HSE06 predicts that a Zn_Si-Li_i pair in silicon-I (charge 0, spin 1/2, about C1 symmetry, nucleus: Si with 4 Si at 2.36 to 2.37 Å, 5.91 Å from the atom with the most spin) (remark: probably depends on the cell's size; the isotropic part lacks core polarization) has a ²⁹Si Fermi contact term of -6.73 MHz and a ²⁹Si anisotropic HFCC A_aniso (A∥ = A_iso + 2A_aniso) of -4.90 MHz. optB88-vdW//rev-vdW-DF2 predicts that the reaction SiBr2CH3* → CH3* + SiBr2* on Mo/Si-terminated tetragonal MoSi2(110) (remark: not checked against measurements) has an energy change of the surface reaction, each species adsorbed on its own of 0.52 eV. HSE06 on r2SCAN+rVV10 geometries predicts that ZrO2 + 3.12 at.% Ca + 6.25 at.% Nb (cation basis), orthorhombic Pbca, antipolar (stress-free, Zr29Nb2CaO64 SQS supercell, one configuration) (remark: not checked against measurements) has a relative energy (polar Pca2_1 phase = 0) of -7.3 meV per formula unit. HISS gives Pb_Mg in rock salt magnesium oxide (total magnetic moment 0 μB for q = +2 and 1 μB for q = +1) (remark: such values missed their lab check) a vertical emission energy for radiative electron capture at charge state +2 of 2.46 eV, an E_abs for electron photoemission to the conduction band from q = +1 (vertical) of 5.66 eV, a classical (Franck-Condon) emission energy for radiative hole capture at charge +1 of 2.15 eV and a vertical optical ionization energy, hole to the valence band, initial charge state +2 of 5.35 eV. HSE06//r2SCAN+rVV10 predicts that HBr-dosed m-HfO2(-111), initially clean, at an uptake of 1.5 HBr nm⁻² (simulation cell with a 1.31 nm² cross-section parallel to the surface) has a highest occupied energy level in the top half of the slab with respect to vacuum of -7.52 eV and a conduction band minimum of the slab's upper half relative to vacuum of -2.19 eV. ωB97M-V//r2SCAN+rVV10 predicts that the reaction SiH4(g) → SiH3* + H* (dissociative adsorption) at two atoms of one trimer (bare As and bare As) on (2×2) reconstruction of clean InAs(111)B (cell cross-section 1.92 nm² parallel to the surface) (remark: not checked against measurements; other bonds change too) has a ΔE_rxn from the separated reactants to the product of 0.91 eV. r²SCAN gives a Si_Al-Te_As pair in zinc blende aluminum arsenide (F-43m, cubic) (charge 0, C3v symmetry, local vibrational mode: the 2nd highest of 3, mostly of atoms other than the defect's Si, 2-fold degenerate, in a phonon gap) (remark: its lab check passed, but had no case like this) an ω_harm of 304 cm⁻¹, a harmonic frequency calculated in the 64-atom host supercell with one k-point of 300 cm⁻¹ and a harmonic LVM frequency ω with ³⁰Si instead of ²⁸Si as the defect Si atom of 304 cm⁻¹. rev-vdW-DF2 gives RuCl2(CO)3* + H* → RuCl(CO)3* + HCl* on RuAl(110) (Al/Ru termination) (remark: this method puts whole depositions too far uphill) an energy change of the surface reaction, each species adsorbed on its own of 0.89 eV.